RPBE predicts that a (100)-oriented surface of monoclinic Ge1 Ni2 Si1 (No. 4) (film 13.6 angstroms in thickness) (remark: doubtful: it includes the strain energy of another functional's geometry) has a specific surface energy of 0.25 J/m2. DFT-PBEsol gives a (001)-oriented surface of rock-salt silver chloride (film 14.0 angstroms in thickness) (remark: doubtful: it includes the strain energy of another functional's geometry) a specific surface energy of 0.25 J/m2. SevenNet-l3i5 (machine-learned potential) gives a (11-20)-oriented surface of rhombohedral Au1 Pd1 (No. 166) (film 8.6 angstroms in thickness) a specific surface energy of 1.32 J/m2. DFT-r2SCAN predicts that a (11-20)-oriented surface of trigonal Cd2 S3 Te1 Zn2 (No. 156) (film 6.1 angstroms in thickness) (remark: doubtful: it includes the strain energy of another functional's geometry) has a specific surface energy of 0.25 J/m2. PET-OMat-S (machine-learned potential) predicts that a (110)-oriented surface of half-Heusler NbCoSn (film 6.2 angstroms in thickness) has a specific surface energy of 1.92 J/m2. DFT-PBE gives a (001)-oriented surface of NaCl-type chromium monotelluride (film 17.2 angstroms in thickness) a specific surface energy of 0.31 J/m2. DFT-PBEsol predicts that a (100)-oriented surface of orthorhombic Ni1 Pd1 Si2 (No. 31) (film 10.2 angstroms in thickness) has a specific surface energy of 1.80 J/m2. PET-OMAD-S+D3(BJ) (machine-learned potential) predicts that a (0001)-oriented surface of quartz-type germanium dioxide (film 7.5 angstroms in thickness) has a specific surface energy of 1.10 J/m2. DFT (LDA) gives a (11-20)-oriented surface of rhombohedral Cd2 Hg1 S5 Zn2 (No. 160) (film 6.0 angstroms in thickness) (remark: doubtful: it includes the strain energy of another functional's geometry) a specific surface energy of 0.49 J/m2. MACE-MPA-0 (machine-learned potential) gives a (110)-oriented surface of rock-salt manganese(II) oxide (film 6.3 angstroms in thickness) (remark: not the ground state) a specific surface energy of 1.31 J/m2. PBE+D2 predicts that the (001) surface of Mg3Zn2O5 (Immm) (15.1 Å film) (remark: doubtful: it includes the strain energy of another functional's geometry) has a specific surface energy of 1.90 J/m2. WC predicts that the (001) surface of NiCu2 (Immm) (11.2 Å film) has a specific surface energy of 2.40 J/m2. DFT (LDA) predicts that a (111)-oriented surface of cubic Sn3 Y1 (No. 221) (film 13.3 angstroms in thickness) has a specific surface energy of 0.59 J/m2. DFT-PBE gives a (311)-oriented surface of cubic W (tungsten) (No. 229) (film 3.8 angstroms in thickness) a specific surface energy of 3.55 J/m2. Experimentally, W (Im-3m) has a mean surface energy of 2.9 J/m² (crystal-vapour). DFT-r2SCAN predicts that a (110)-oriented surface of orthorhombic tridymite (silica) (No. 20) (film 13.2 angstroms in thickness) has a specific surface energy of 1.97 J/m2. Experiment gives SiO2 (phase not stated) a mean surface energy of 0.287 J/m² (surface free energy in vacuo). DFT-PBE gives a (100)-oriented surface of monoclinic ZnSnO3 (zinc metastannate) (No. 12) (film 19.0 angstroms in thickness) a specific surface energy of 0.60 J/m2.